Computed values

harmonic transition-state theory on RPBE//rev-vdW-DF2 gives CH2CH(a) → CH2C(a) + H(a) on the Si-terminated (111) face of NiSi2 a log10 of the forward rate constant in s⁻¹ at 200 °C of -4.5, a log10 of the forward rate constant in s⁻¹ at 300 °C of -1.6, a log10 of the forward rate constant in s⁻¹ at 400 °C of 0.4 and a log10 of the site-normalized backward rate constant in s⁻¹ at unit coverages, 300 °C of 5.1.

harmonic transition-state theory on RPBE//rev-vdW-DF2 predicts that the reaction SiH(CH3)2* → Si(CH3)2* + H* on W(110) has a log10 of the forward rate constant in s⁻¹ at 200 °C of 11.9, a log10 of the forward rate constant in s⁻¹ at 300 °C of 12.1, a log10 of the forward rate constant in s⁻¹ at 400 °C of 12.3 and a log10 of the site-normalized backward rate constant in s⁻¹ at unit coverages, 300 °C of 10.2.

harmonic transition-state theory on rev-vdW-DF2 predicts that the reaction SiBrCl2* → SiBrCl* + Cl* on Si-terminated TaSi2(10-12) (remark: this method missed its lab check on barriers) has a log10 of the forward rate constant in s⁻¹ at 200 °C of 11.1, a log10 of the forward rate constant in s⁻¹ at 300 °C of 11.4, a log10 of the forward rate constant in s⁻¹ at 400 °C of 11.6 and a log10 of the site-normalized backward rate constant in s⁻¹ at unit coverages, 300 °C of 10.0.

harmonic transition-state theory on rev-vdW-DF2 predicts that C2H6* → 2 CH3* on Si/Ti-terminated Ti5Si3(0001) (remark: this method missed its lab check on barriers; the program warned about an electronic state) has a log10 of the forward rate constant in s⁻¹ at 200 °C of -3.7, a log10 of the forward rate constant in s⁻¹ at 300 °C of -0.8, a log10 of the forward rate constant in s⁻¹ at 400 °C of 1.2, a log10 of the site-normalized backward rate constant in s⁻¹ at unit coverages, 300 °C of -16.4 and a log10 of the reaction probability per gas-surface collision at 300 °C of -12.8.

harmonic transition-state theory on optB88-vdW//rev-vdW-DF2 predicts that the reaction Co(CH3C(O)CHC(CH2)O)(acac)* → Co(acac)* + CH3C(O)CHC(CH2)O* on Al/Co-terminated CoAl(110) (acac: acetylacetonate) (remark: the same calculation in rev-vdW-DF2 missed its lab check on barriers; the program warned about an electronic state; the barrier may be far too high, as the path may not begin at the reactant's lowest pose; DFT didn't follow the whole path) has a log10 of the forward rate constant in s⁻¹ at 200 °C of 6.5, a log10 of the forward rate constant in s⁻¹ at 300 °C of 7.7, a log10 of the forward rate constant in s⁻¹ at 400 °C of 8.5 and a log10 of the site-normalized backward rate constant in s⁻¹ at unit coverages, 300 °C of 5.3.

harmonic transition-state theory on optB88-vdW//rev-vdW-DF2 gives dissociation of adsorbed Ir(CH2CCH2) into Ir* and CH2CCH2* on Ir(211) (remark: the same calculation in rev-vdW-DF2 missed its lab check on barriers) a log10 of the forward rate constant in s⁻¹ at 200 °C of 3.9, a log10 of the forward rate constant in s⁻¹ at 300 °C of 5.5, a log10 of the forward rate constant in s⁻¹ at 400 °C of 6.6 and a log10 of the site-normalized backward rate constant in s⁻¹ at unit coverages, 300 °C of 6.8.

harmonic transition-state theory on optB88-vdW//rev-vdW-DF2 predicts that the reaction AlH(Cp)* → AlH* + (Cp)* on Al-terminated Al3Ta(110) (remark: the same calculation in rev-vdW-DF2 missed its lab check on barriers; the saddle has no imaginary mode on a rigid slab) has a log10 of the forward rate constant in s⁻¹ at 200 °C of 5.4, a log10 of the forward rate constant in s⁻¹ at 300 °C of 6.7, a log10 of the forward rate constant in s⁻¹ at 400 °C of 7.7 and a log10 of the site-normalized backward rate constant in s⁻¹ at unit coverages, 300 °C of 10.8.

harmonic transition-state theory on r²SCAN+rVV10//rev-vdW-DF2 gives the surface reaction CH2CCHC_ads → CH2CCC_ads + H_ads on CoSi(100), Co/Si termination (remark: the same calculation in rev-vdW-DF2 missed its lab check on barriers; the slab's lower magnetic state isn't used) a log10 of the forward rate constant in s⁻¹ at 200 °C of 2.4, a log10 of the forward rate constant in s⁻¹ at 300 °C of 4.3, a log10 of the forward rate constant in s⁻¹ at 400 °C of 5.6 and a log10 of the site-normalized backward rate constant in s⁻¹ at unit coverages, 300 °C of 8.2.

harmonic transition-state theory on optB88-vdW//rev-vdW-DF2 gives CH3C* → CH3* + C* on Ni/Si-terminated NiSi(111) (remark: the same calculation in rev-vdW-DF2 missed its lab check on barriers) a log10 of the forward rate constant in s⁻¹ at 200 °C of -9.6, a log10 of the forward rate constant in s⁻¹ at 300 °C of -5.6 and a log10 of the forward rate constant in s⁻¹ at 400 °C of -2.9.

harmonic transition-state theory on RPBE//rev-vdW-DF2 predicts that cyclo[CH2CH2CH2CH2CH]* → cyclo[CH2CH2CH2CHCH]* + H* on Rh(111) (remark: the saddle is mainly another motion than the bond's breaking) has a log10 of the forward rate constant in s⁻¹ at 200 °C of 9.8, a log10 of the forward rate constant in s⁻¹ at 300 °C of 10.3, a log10 of the forward rate constant in s⁻¹ at 400 °C of 10.6 and a log10 of the site-normalized backward rate constant in s⁻¹ at unit coverages, 300 °C of 6.9.

harmonic transition-state theory on rev-vdW-DF2 gives the reaction Mo(N(CH3)2)2* → Mo(N(CH3)2)* + N(CH3)2* on Si-terminated hexagonal MoSi2(10-11) (remark: this method missed its lab check on barriers; only an estimate, as no saddle converged) a log10 of the forward rate constant in s⁻¹ at 200 °C of 8.4, a log10 of the forward rate constant in s⁻¹ at 300 °C of 9.2, a log10 of the forward rate constant in s⁻¹ at 400 °C of 9.8 and a log10 of the site-normalized backward rate constant in s⁻¹ at unit coverages, 300 °C of 6.7.

harmonic transition-state theory on r²SCAN+rVV10//rev-vdW-DF2 predicts that the reaction Ru(chd)(CO)3* → Ru(chd)(CO)2* + CO* on Ru/Si-terminated CsCl-type RuSi(110) precovered with 12.9 Si per nm² (1.7 nm² cell, chd: 1,3-cyclohexadiene) (remark: the same calculation in rev-vdW-DF2 missed its lab check on clean surfaces' barriers; may be too fast, as any rise to the separated fragments isn't counted) has a log10 of the forward rate constant in s⁻¹ at 200 °C of 2.5, a log10 of the forward rate constant in s⁻¹ at 300 °C of 4.0, a log10 of the forward rate constant in s⁻¹ at 400 °C of 5.0 and a log10 of the reaction probability per gas-surface collision at 300 °C of -7.2.

harmonic transition-state theory on optB88-vdW//rev-vdW-DF2 predicts that the decomposition of adsorbed SiI3N(C(CH3)(NCH3))(CH3) to adsorbed N,N'-dimethylacetamidinate and adsorbed SiI3 over Si-terminated CoSi2(111) (Me-amd: N,N'-dimethylacetamidinate) (remark: the same calculation in rev-vdW-DF2 missed its lab check on barriers; a lower, chelated state may have been missed; only an estimate, as no saddle converged) has a log10 of the forward rate constant in s⁻¹ at 200 °C of 6.8, a log10 of the forward rate constant in s⁻¹ at 300 °C of 7.8 and a log10 of the forward rate constant in s⁻¹ at 400 °C of 8.5.

harmonic transition-state theory on optB88-vdW//rev-vdW-DF2 gives splitting of Al(CH3)2Cl2* into Al(CH3)Cl2* + CH3* on the mixed aluminum/nickel-terminated NiAl(110) surface (remark: the same calculation in rev-vdW-DF2 missed its lab check on barriers; an earlier saddle may be higher; only an estimate, as no saddle converged) a log10 of the forward rate constant in s⁻¹ at 200 °C of 1.4, a log10 of the forward rate constant in s⁻¹ at 300 °C of 3.2, a log10 of the forward rate constant in s⁻¹ at 400 °C of 4.5 and a log10 of the site-normalized backward rate constant in s⁻¹ at unit coverages, 300 °C of 3.1.

harmonic transition-state theory on optB88-vdW//rev-vdW-DF2 gives the H-transfer step from adsorbed CHNH2 to the Ru(0001) surface, CHNH2* → CNH2* + H* (remark: the same calculation in rev-vdW-DF2 missed its lab check on barriers) a log10 of the forward rate constant in s⁻¹ at 200 °C of 12.0, a log10 of the forward rate constant in s⁻¹ at 300 °C of 12.3, a log10 of the forward rate constant in s⁻¹ at 400 °C of 12.4 and a log10 of the site-normalized backward rate constant in s⁻¹ at unit coverages, 300 °C of 6.6.

harmonic transition-state theory on optB88-vdW//rev-vdW-DF2 gives cyclo[C(CH2)CCHCHCH]* → cyclo[C(CH)CCHCHCH]* + H* on Pt(111) (remark: the same calculation in rev-vdW-DF2 missed its lab check on barriers) a log10 of the forward rate constant in s⁻¹ at 200 °C of 4.4, a log10 of the forward rate constant in s⁻¹ at 300 °C of 6.1, a log10 of the forward rate constant in s⁻¹ at 400 °C of 7.2 and a log10 of the site-normalized backward rate constant in s⁻¹ at unit coverages, 300 °C of 6.9.

harmonic transition-state theory on r²SCAN+rVV10//rev-vdW-DF2 predicts that Mo(C2H5)F2* dissociation into MoF2* and C2H5* on Mo(110) (remark: the same calculation in rev-vdW-DF2 missed its lab check on barriers) has a log10 of the forward rate constant in s⁻¹ at 200 °C of 9.1, a log10 of the forward rate constant in s⁻¹ at 300 °C of 9.7, a log10 of the forward rate constant in s⁻¹ at 400 °C of 10.1 and a log10 of the site-normalized backward rate constant in s⁻¹ at unit coverages, 300 °C of 3.6.

harmonic transition-state theory on RPBE//rev-vdW-DF2 gives the reaction Sc(Me-amd)* → Sc* + Me-amd* on Sc/Si-terminated ScSi(010) (axes c < a < b) (Me-amd: N,N'-dimethylacetamidinate) (remark: the program warned about an electronic state) a log10 of the forward rate constant in s⁻¹ at 200 °C of -0.6, a log10 of the forward rate constant in s⁻¹ at 300 °C of 1.8, a log10 of the forward rate constant in s⁻¹ at 400 °C of 3.4 and a log10 of the site-normalized backward rate constant in s⁻¹ at unit coverages, 300 °C of 7.4.

harmonic transition-state theory on RPBE//rev-vdW-DF2 gives the transfer of one hydrogen atom from adsorbed Mo(NH2)Br4 to the Mo/N-terminated β-Mo2N(001) surface to leave adsorbed Mo(NH)Br4 a log10 of the forward rate constant in s⁻¹ at 200 °C of 0.3, a log10 of the forward rate constant in s⁻¹ at 300 °C of 2.5, a log10 of the forward rate constant in s⁻¹ at 400 °C of 4.1 and a log10 of the site-normalized backward rate constant in s⁻¹ at unit coverages, 300 °C of 1.4.

harmonic transition-state theory on optB88-vdW//rev-vdW-DF2 predicts that CH2C(O)NC* dissociation into CH2CO* and CN* on Ni(111) (remark: the same calculation in rev-vdW-DF2 missed its lab check on barriers) has a log10 of the forward rate constant in s⁻¹ at 200 °C of 8.6, a log10 of the forward rate constant in s⁻¹ at 300 °C of 9.6, a log10 of the forward rate constant in s⁻¹ at 400 °C of 10.3 and a log10 of the site-normalized backward rate constant in s⁻¹ at unit coverages, 300 °C of 7.8.

harmonic transition-state theory on optB88-vdW//rev-vdW-DF2 predicts that the reaction cyclo[CH(SiH2)CHCHCHCH]* → cyclo[CH(SiH)CHCHCHCH]* + H* on Si-terminated C54-TiSi2(111) (remark: the same calculation in rev-vdW-DF2 missed its lab check on barriers) has a log10 of the forward rate constant in s⁻¹ at 200 °C of 10.3, a log10 of the forward rate constant in s⁻¹ at 300 °C of 10.8, a log10 of the forward rate constant in s⁻¹ at 400 °C of 11.1 and a log10 of the site-normalized backward rate constant in s⁻¹ at unit coverages, 300 °C of 8.1.

harmonic transition-state theory on rev-vdW-DF2 gives SiHI2* -> SiHI* + I* on IrSi(011) with Si termination, in the b < a < c setting (remark: this method missed its lab check on barriers) a log10 of the forward rate constant in s⁻¹ at 200 °C of 12.0, a log10 of the forward rate constant in s⁻¹ at 300 °C of 12.1, a log10 of the forward rate constant in s⁻¹ at 400 °C of 12.2 and a log10 of the site-normalized backward rate constant in s⁻¹ at unit coverages, 300 °C of 8.3.

harmonic transition-state theory on optB88-vdW//rev-vdW-DF2 predicts that Ta(NH3)I(ads) → TaI(ads) + NH3(ads) on ε-TaN(10-11) (N termination) (remark: the same calculation in rev-vdW-DF2 missed its lab check on barriers) has a log10 of the forward rate constant in s⁻¹ at 200 °C of 5.2, a log10 of the forward rate constant in s⁻¹ at 300 °C of 6.4, a log10 of the forward rate constant in s⁻¹ at 400 °C of 7.3 and a log10 of the site-normalized backward rate constant in s⁻¹ at unit coverages, 300 °C of 4.3.

harmonic transition-state theory on r²SCAN+rVV10//rev-vdW-DF2 predicts that the reaction Ti(NH2)CpCl2* → TiCpCl2* + NH2* on N/Ti-terminated TiN(100) (remark: the same calculation in rev-vdW-DF2 missed its lab check on barriers) has a log10 of the forward rate constant in s⁻¹ at 200 °C of 4.4, a log10 of the forward rate constant in s⁻¹ at 300 °C of 5.9, a log10 of the forward rate constant in s⁻¹ at 400 °C of 7.0 and a log10 of the site-normalized backward rate constant in s⁻¹ at unit coverages, 300 °C of 7.7.